DFT results

Compound, Space group, System, Theory, Remark, Result
ordered Hf0.5Ti0.5S2, P21/m, "neutral sulfur vacancy (next to 2 Hf and 1 Ti), 36-atom supercell", HSE06+D3(BJ), -, calculated widest band gap in the vicinity of the Fermi level 0.773 eV; calculated HOMO-LUMO gap 0.000 eV; net spin magnetisation per cell 2 μ_B; maximum spin magnetic moment on a single atom 0.349 μ_B
BaMg4In8, C2/m, "neutral indium self-interstitial, vs. pure elements, 26 atoms/cell", r²SCAN, doubtful, formation energy 1.43 eV
La2Cu4AsP2, C2221, -, r²SCAN, -, theoretical density 6.719 g/cc; avg. NN distance rNN 2.520 Å; unit-cell parameter a 5.770 Å; unit cell dimension b 19.86 Å; c 5.771 Å; mean P–neighbor distance (4 nearest neighbors) 2.385 Å
ordered Hf0.5Ti0.5Pd2Al, P-6m2, -, GGA-PBEsol, -, elastic stiffness coefficient c33 275.8 GPa; elastic stiffness coefficient c44 32.08 GPa; Poisson's ratio (Hill) 0.363; longitudinal wave speed cL in a polycrystal 5.056 km/s; aggregate shear-wave velocity VS 2.344 km/s; elastic Debye temperature θD 311.6 K
Nb5Te, Cmmm, "(0 1 0) surface, film 20.6 angstroms in thickness", optB86b-vdW, doubtful: it includes the strain energy of another functional's geometry, surface energy 3.02 J/m²
CaPtP, P-6m2, "(11-20) surface, film 16.1 angstroms in thickness", r²SCAN, -, avg. NN distance rNN 2.550 Å; vertical distance between the film's topmost and bottommost nuclei 14.34 Å; smallest interatomic separation 2.255 Å
full-Heusler FeCo2Ge, -, "lead dopant on a germanium site, 25% Pb-doped", PBEsol+SOC, -, mean density of states in a window of roughly ±0.4 eV centred on EF 1.123 states/eV per atom; net spin magnetisation per cell 21.59 μ_B; maximum spin magnetic moment on a single atom 2.827 μ_B; largest absolute orbital contribution to an atom's magnetic moment 0.087 μ_B
TaAu4, I4/m, -, r²SCAN, -, B0 183 GPa
Sr2PdNiAs4, Pm, "platinum dopant on a palladium site, substituted fraction x = 1/4", r2SCAN-L, doubtful: it includes the strain energy of another functional's geometry, substitutional energy -0.12 eV
Ni3AgAl4, P4/mmm, "(1 1 0) surface, film 8.1 angstroms in thickness", r²SCAN, doubtful, mean density of states in a window of roughly ±0.2 eV centred on EF 0.492 states/eV per atom
AuAsO4, I-4, "(1 0 0) surface, film 6.0 angstroms in thickness", PBEsol+D3(BJ), -, CBM depth below vacuum 6.09 eV
Ti6GaSi, P-6m2, "neutral gallium-on-titanium antisite (site 1 of 2), vs. pure elements, 24 atoms/cell", HSE, doubtful: it includes the strain energy of another functional's geometry, formation energy -0.01 eV
Ir3RhSi4, Pm, "neutral Si vacancy (site 3 of 4), 32-atom cell, from the pure elements", HSE, doubtful: it includes the strain energy of another functional's geometry, formation energy 3.85 eV
Rh5Ni, -, "thin (110)-oriented layer, roughly 8 Å in thickness, a {100} face of the cubic parent, outermost nickel substituted with palladium", HISS, -, mean density of states in a window of roughly ±0.2 eV centred on EF 1.056 states/eV per atom
Sc2Zr2Ti3MnP4, Cmm2, -, SevenNet-l3i5 (machine-learned potential), -, maximum zone-centre vibrational frequency of the computational cell 396.8 cm^-1; ΔH_mix relative to Sc2Zr3Ti3P4 (Pmm2) and Sc2Ti3Mn3P4 (Pmm2) 6.610 meV atom⁻¹
Sc6IrAs2, P-62m, "(10-10) surface, film 19.0 angstroms in thickness", r²SCAN, -, avg. NN distance rNN 2.758 Å; vertical distance between the film's topmost and bottommost nuclei 17.42 Å; smallest interatomic separation 2.603 Å
ordered InP0.25As0.75, Pmn21, "(1 0 0) surface, film 4.3 angstroms in thickness", PBEsol+D3, -, calculated minimum direct energy gap 1.683 eV
LaNi2Al5, Immm, "copper dopant on a nickel site, substituted fraction x = 1/8", r²SCAN, -, mean density of states in a window of roughly ±0.4 eV centred on EF 0.318 states/eV per atom
CaFeO2Cl, C2/m, "(100) surface, 18.7 Å film", GGA-PBEsol, not the ground state, mean density of states in a window of roughly ±0.2 eV centred on EF 0.411 states/eV per atom; degree of spin polarisation around EF -53.48 %; maximum spin magnetic moment on a single atom 3.111 μ_B
CaLa2CoO6, R-3, "zirconium dopant on a lanthanum site, substituted fraction x = 1/8", r²SCAN, -, substitutional energy -1.28 eV
Ba3GaO5, I4/mcm, "neutral barium vacancy (8-fold site), vs. pure elements, 36 atoms/cell", optB88-vdW, doubtful: it includes the strain energy of another functional's geometry, formation energy 8.83 eV
MnFeAu4Ag12, P-1, -, HISS, -, magnetic moment per atom 0.46 μB/atom
Ta3WTi2C6, P-1, "neutral tungsten-on-titanium antisite, 24-atom supercell", N12, -, mean density of states in a window of roughly ±0.4 eV centred on EF 0.322 states/eV per atom
Nb4Mo3Ru, Pmmm, -, BLYP, -, calculated electronic band gap 0.00 eV